| formula | system | method | remark | result |
|---|---|---|---|---|
| few-layer MoS2 (8 layers, stacked AbA/BcB/CaC/AbA/BcB/CaC/AbA/BcB) | bottom-up stacking notation, uppercase anions | HSE06 on r2SCAN+rVV10 geometries | not checked against measurements | E_VBM(Γ) − E_vac (top side) -5.828 eV; layer 1 character of the valence-band maximum (bottom layer = 1) 0.00 %; layer 2 character of the valence-band maximum (bottom layer = 1) 0.00 %; layer 3 character of the valence-band maximum (bottom layer = 1) 0.00 %; layer 4 character of the valence-band maximum (bottom layer = 1) 2 %; layer 5 character of the valence-band maximum (bottom layer = 1) 12 % |
| α-In2Se3 monolayer | ε_xx = ε_yy = +2%, geometry optimized from a polar structure, bottom metal CN = 4, top metal CN = 6 | r2SCAN+rVV10 | not checked against measurements | valence band maximum at 0.35 of the way from Γ to M relative to the upper vacuum level -6.808 eV; conduction band minimum at Γ relative to the top vacuum level -5.694 eV |